Simulation summary

We ran DD-PBE0 on HSE06 geometries on the Li-Li pair (Li_Ga–Li_i) in wurtzite gallium mononitride (charge +1, spin 1, about Cs symmetry, nucleus: Li with 4 N at 1.96 to 2.15 Å, 1 Li at 2.09 Å and 3 Ga at 2.48 to 2.51 Å, part of the defect, 2.0 Å from the atom with the most spin) and found that its a_iso(⁷Li) is 5.86 MHz, its anisotropic ⁷Li hyperfine constant b (A∥ = a + 2b) is 1.98 MHz, its nuclear quadrupole coupling constant of lithium-7 is 0.23 MHz and its spin-up minus spin-down electron count in the atom's Voronoi cell is 0.038 electrons.

We ran PBEsol on HSE06 geometries on B on Mg's site next to Li on Mg's site in MgO (Fm-3m) (charge +1, spin 1/2, about Cs symmetry, nucleus: Li with 6 O at 1.99 to 2.26 Å and 1 B at 2.44 Å, part of the defect, 3.85 Å from the atom with the most spin) (remark: HSE06, which gave the structure, may spread the hole too far) and found that its a_iso(⁷Li) is -0.22 MHz, its anisotropic ⁷Li hyperfine constant b (A∥ = a + 2b) is 0.27 MHz, its nuclear quadrupole coupling constant of lithium-7 is -0.07 MHz and its spin-up minus spin-down electron count in the atom's Voronoi cell is 0.000 electrons.

When In on Hf's site next to interstitial Li in monoclinic HfO2 (P21/c) (charge -1, spin 1/2, about C1 symmetry, nucleus: Li with 4 O at 1.88 to 1.96 Å, 1 In at 2.42 Å and 1 Hf at 2.53 Å, part of the defect, 2.53 Å from the atom with the most spin) is calculated with HSE06 (remark: this charge is never the stable one), the a_iso(⁷Li) is -0.89 MHz, the anisotropic ⁷Li hyperfine constant b (A∥ = a + 2b) is 0.79 MHz, the nuclear quadrupole coupling constant of lithium-7 is -0.50 MHz, the EFG asymmetry (V_xx − V_yy)/V_zz is 0.31, the spin-up minus spin-down electron count in the atom's Voronoi cell is 0.013 electrons and the site-projected net spin of p character (PAW sphere) is 0.001 electrons.

When Li at a substitutional site (LiC) in cubic diamond (carbon) (charge 0, spin 3/2, about C3v symmetry, nucleus: Li with 4 C at 1.74 to 1.78 Å, part of the defect, 1.74 Å from the atom with the most spin) is calculated with PBEsol on HSE06 geometries, the a_iso(⁷Li) is -7.68 MHz, the anisotropic ⁷Li hyperfine constant b (A∥ = a + 2b) is 0.51 MHz, the nuclear quadrupole coupling constant of lithium-7 is 0.01 MHz and the spin-up minus spin-down electron count in the atom's Voronoi cell is 0.300 electrons.

We ran PBEsol on HSE06 geometries on the Li-Li pair (LiGa–LiGa) in monoclinic gallium sesquioxide (charge -1, spin 1/2, on the Ga site with 4 O at a mean 1.84 Å and the Ga site with 4 O at a mean 1.84 Å, about C2 symmetry, nucleus: Li with 4 O at 1.87 to 2.10 Å, part of the defect, 1.91 Å from the atom with the most spin, mean of 2 alike) and found that its a_iso(⁷Li) is -2.00 MHz, its anisotropic ⁷Li hyperfine constant b (A∥ = a + 2b) is 1.82 MHz and its spin-up minus spin-down electron count in the atom's Voronoi cell is -0.001 electrons.